DFT results

monoclinic ZrO₂, migration of the Ta interstitial, path: the lowest for long-range travel along one line, charge +2
functional: PBEsol
remark: a rival form or path lies close; the supercell may bias an open shell's anisotropy; not checked against measurements
biaxial strain sensitivity of the activation energy for migration, (001) plane, tension positive: -124 meV/%
strain coefficient of the migration energy under uniaxial tension along [100]: 28 meV/%

AbC CaB-stacked parallel bilayer of MgBr₂ over ZrSe₂, stacking order: bottom → top, anions: uppercase, in-plane lattices: strained to match
functional: r²SCAN+rVV10
remark: not checked against measurements
interlayer sliding energy measured from the AbC AbC registry: 63.08 meV per unit cell
interlayer distance between facing atomic planes: 3.823 Å
out-of-plane potential difference (top minus bottom, in vacuum): 100.2 mV

amorphous InGaZnO_x (In/Ga/Zn molar ratio 3/1/1), O atom (bonded to 4 In; 2.84 Å from the defect) at an O vacancy with one H 2.8 Å away (charge -1; as H on metal; the missing O was bonded to 3 In; the metals nearest to the vacant site are In at 1.6 Å, In at 1.8 Å, In at 2.3 Å, In at 3.2 Å and Ga at 3.6 Å)
functional: r2SCAN
remark: not checked against measurements; a learned potential made the glass; it may ionize in a larger cell; metals trap two of the electrons, and in HSE06 such forms are almost never as stable as charge +1; without the cell's charged background, about 0.2 eV higher per unit of positive charge; with the core hole its sign may differ
O 1s BE shift (initial state only) vs. mean O BE of the defect-free film: -0.14 eV
initial-state oxygen 1s core-electron binding energy minus that of the same atom without the defect: 0.08 eV

bare Mo(110) slab, C atom (bonded to 3 C and Ru) of intact adsorbed Ru(EtCp)2, surface concentration Γ = 0.89 nm⁻²
functional: PBEsol ΔSCF on r²SCAN+rVV10 geometries
remark: its lab check passed, but had no case like this; partly dissociated, with a bond stretched by over 18%
C 1s core-level binding energy (CLBE, Fermi-level reference, aligned to one measured peak): 284.91 eV

elementary step SiH₃OC(CF₃)(CHC(CF₃)(O))* → SiH₂OC(CF₃)(CHC(CF₃)(O))* + H* over the Rh(100) slab
functional: rev-vdW-DF2
remark: not checked against measurements
reaction energy relative to isolated adsorbed species, without coadsorbate interactions: -1.14 eV

H_i near the a-La₂O₃/a-SiO₂ interface, distance to interface 1 = 4.0 Å, in a-La₂O₃, CN(O) = 1 at q = +2, CN(La) = 2 at q = -1
functional: TASK
remark: one site in one model; a metastable level in HSE06; the H stays a proton, with its electrons on the stack's own atoms; a charge may be bound only by the small cell; its depth differs with its charge; the same calculation in HSE06 missed its lab check
Fermi level above the amorphous La₂O₃ VBM at which charge states 0 and -1 have equal formation energy: 1.46 eV

anatase TiO2 with 2 Y for Ti and 1 W for Ti in 16 formula units, lowest arrangement found, stress-free, space group P1, the ideal anatase cell's axes a ≤ b, single domain at 0 K and fixed strain
functional: PBEsol
remark: the same calculation in r2SCAN+rVV10 missed its lab check; the cell is polar, so this may be a frozen ferroelectric's response
mean static dielectric constant ε0: 41.9
a-axis static dielectric constant: 49.8
εb(0): 52.6
static k value in the c direction: 23.4

Ti [P63/mmc], free-standing 3.01 nm thick (0001) film, 13 atomic layers
functional: PBEsol on rescaled r²SCAN geometries
remark: not checked against measurements
per-atom excess energy E_exc vs. bulk (0 K): 0.152 eV atom⁻¹
excess energy normalized by the nominal surface area at 0 K: 2.17 J m-2

amorphous InGaZnO_x (In/Ga/Zn molar ratio 1/3/6), Ga atom (neighbours O at 1.86, 1.87 and 1.91 Å; nearest metal Zn at 3.03 Å; 2.13 Å from the defect) with the most spin in its sphere at an O vacancy holding one H (charge 0; as H on metal; the missing O was bonded to 1 In, 1 Ga and 1 Zn; nearest metals Ga at 2.1 Å, Zn at 2.2 Å, In at 2.2 Å, Zn at 3.3 Å and Zn at 3.5 Å)
functional: HSE06 on r²SCAN geometries
remark: a learned potential made the glass; it may ionize in a larger cell; this form is never the stable one in HSE06
s contribution to the local spin moment in the PAW sphere: 0.201 electrons
p-projected spin density integrated over the atomic PAW sphere: 0.134 electrons
d-projected spin population within the atomic PAW sphere: 0.001 electrons

reaction Ti(CH3)Cp2* → Ti(CH3)(Cp)* + (Cp)* on Si-terminated C49-TiSi2(021) (axes a < c < b)
functional: rev-vdW-DF2
remark: this method missed its lab check; DFT didn't follow the whole path
Ea from the adsorbed reactant: 0.94 eV

β-phase Si₃N₄ (101̄0) surface functionalized with NH₂ at 4.5 groups/nm² and NH at 4.5 groups/nm², etch step (*N)3SiF + HCl(g) → (*N)2SiClF + *NH (HCl breaking the Si-N back bond), supercell cross-section 1.32 nm²
functional: transition-state theory on r²SCAN+rVV10
remark: this method missed its lab check on barriers; a higher saddle may lie on the way
log10 of the forward rate per vacant site (s⁻¹) from the gas at a reactant partial pressure of 1 Torr and 600 °C: -3.4

amorphous In2O3, In atom (with a share of the trapped electrons; neighbours O at 2.08, 2.08, 2.19 and 2.25 Å; nearest metal In at 2.88 Å; 1.7 Å from the defect) at an O vacancy (charge 0; the missing O was bonded to 4 In; nearest metals In at 1.7 Å, In at 2.2 Å, In at 2.3 Å, In at 2.6 Å and In at 3.8 Å)
functional: HSE06 on r²SCAN geometries
remark: such values missed their lab check, which had only other elements; a learned potential made the glass; it may ionize in a larger cell; includes a lasting rearrangement of the glass; the sign means little, as η is near 1
¹¹⁵In quadrupolar coupling constant C_Q: -188 MHz
quadrupole asymmetry parameter η: 0.93

N(CH3)2 adsorbed on Al/Cu-terminated η2-CuAl(001) (axes b < c < a)
functional: RPBE//rev-vdW-DF2
remark: the same calculation in rev-vdW-DF2 missed its lab check
reaction energy to form it from the gases CH₄, NH₃ and H₂: 1.76 eV

wurtzite AlN, Zn_Al-Ca_Al, charge -1, spin 1/2, about Cs symmetry, nucleus: Zn with 4 N at 1.99 to 2.03 Å, part of the defect, 2.03 Å from the atom with the most spin
functional: PBEsol on HSE06 geometries
eQV_zz/h (⁶⁷Zn): 12.9 MHz
spin-up minus spin-down electron count in the atom's Voronoi cell: 0.034 electrons

homogeneous gas reaction OsO₄ + HBr → OsO₃(OH)Br (addition route)
functional: r²SCAN-D4//ωB97X-D3(BJ)
remark: not checked against measurements
H(products) − H(reactants) at 298 K: 40.3 kJ/mol

polar Pca2₁ phase of HfO₂ with 12.5 cat.% Sc and compensating vacancies on 3.12% of O sites, (111) film, 0% biaxial strain, one Hf₂₈Sc₄O₆₂ SQS, lowest-barrier unconstrained switching path found, 32 f.u.
functional: r2SCAN
remark: not checked against measurements
energy barrier for polarization reversal: 37.4 meV per formula unit

A-type La₂O₃, Ni_La defect, charge -1, spin 1, about C3v symmetry, nucleus: La with 7 O at 2.37 to 2.86 Å, 3.94 Å from the atom with the most spin, mean of 6 alike
functional: HSE06
remark: hardly checked against measurements for such a metal; the isotropic part lacks core polarization
A_iso(¹³⁹La): 2.41 MHz
lanthanum-139 axial hyperfine parameter b (with A∥ = a + 2b): 0.41 MHz

additional strontium atom in the amorphous Si₂N₂O matrix, total charge +2, EF halfway between the band edges, sample mean over cells with the metal at each cell's lowest-energy site
functional: DD-PBE0 on r²SCAN geometries
remark: not checked against measurements; a learned potential made the glass; the guest binds to a flaw of the glass in some cells
solution energy (atomic Sr reference): -3.51 eV

bilayer of PtSSe (Se-Pt-S from the bottom) on H-MoTe2 in AbA CbA stacking, stacking order: bottom → top, anions: uppercase, in-plane lattices: strained to match
functional: r²SCAN+rVV10
remark: not checked against measurements
energy relative to AbA BaC stacking: 20.96 meV per unit cell
interlayer distance between facing atomic planes: 3.419 Å
out-of-plane potential difference (top minus bottom, in vacuum): -860.2 mV
wavenumber of the rigid-layer shear mode: 11.6 cm⁻¹
interlayer breathing mode of rigid layers: 21.9 cm⁻¹
bottom-to-top interlayer electron transfer Δn: 3.98 ×10¹² cm⁻²

GaN(101̄0) with coadsorbed NH₂ (one on each surface Ga) and H (one on each surface N), etch step *Ga + *NH2 + HCl(g) + H2O(g) → *Ga-Cl + H2O(g) + NH3(g) (HCl turning NH2 into NH3, with H2O as the proton's relay), supercell cross-section 0.99 nm²
functional: r²SCAN+rVV10
d(Ga–Cl) of the new bond in the product: 2.24 Å

substitutional fluorine impurity (F_O) in amorphous In-Ga-Zn-O of composition In:Ga:Zn = 1:3:2, fourfold-coordinated O site, originally 1.85 Å from Ga, 2.06 and 2.12 Å from two In, 2.47 Å from Zn
functional: r2SCAN
remark: a learned potential made the glass; not checked against measurements; one site in one model; it settled at another place or with other bonds
Fermi level, counted upwards from the conduction band minimum, at which the ion takes two electrons and parts into a neutral O vacancy and a distant ion (charge +1): 0.57 eV

Ge on W's site in amorphous W50Si20N30, mean over sites
functional: RPBE on r²SCAN geometries
remark: not checked against measurements; a learned potential made the glass; only 1 site gave a value; sites were chosen for an easy hop of the host's atom
attractive interaction energy with a neighbouring W vacancy (negative if repulsive): 0.34 eV
hopping barrier to a neighbouring vacant W site: 1.47 eV
excess activation energy of vacancy-mediated hopping over W's own (hop barrier difference less vacancy binding): -0.96 eV

otherwise clean InP(001)(2×4) terminated by heterodimers, reaction AsH2C(CH3)3(g) + Cl* → AsHC(CH3)3* + HCl(g) (exchange with a surface group; the molecule's H atom bonds to the surface group's Cl atom, and the rest of the molecule stays on the surface) at a surface In atom, an adjacent phosphorus terminated by hydrogen, lateral cell area 2.77 nm²
functional: RPBE//r²SCAN+rVV10
remark: not checked against measurements; a higher saddle may lie on the way; the barrier may be largely the molecule's release from another site
activation energy from the adsorbed state: 1.59 eV
E(TS) − E(separated reactants): 1.61 eV
back-reaction barrier from the surface-bound products: 0.15 eV
overall barrier height including desorption, max(Ej − Ei) over all states i and later states j: 1.61 eV

amorphous-phase Si₂N₂O, reaction Si-O + CH3OH → Si-OCH3 + H-O of one molecule with one Si-O bond, at one 1.63 Å bond picked for a low transition state and for a low product, with the attacked Si bonded to 3 O and 1 N, and the leaving O to 2 Si at an angle of 120° to the bond, at the transition state
functional: r²SCAN+rVV10
remark: a learned potential made the glass; the attacked bond doesn't fully break
imaginary wavenumber ν̃‡ with the spectator glass atoms fixed: 731 cm⁻¹
d(Si–O) between the attacked and leaving atoms: 1.87 Å
Si(attacked)–O(molecule) distance: 1.74 Å
distance of the transferred hydrogen atom from the molecule's oxygen atom: 1.14 Å
O···H distance (leaving atom to transferred atom): 1.26 Å